With rev-vdW-DF2, we obtain for the band of the Si-H stretch of SiH bonded to three Si (4 modes per cell) on Si(100)-2×1 saturated with one NH2 and one H per dimer (NH2 groups aligned on one side of the row) (1.2 nm² cell) (remark: not checked against measurements) an integrated IR absorption intensity per cell, polarised along the surface normal of 86 km/mol.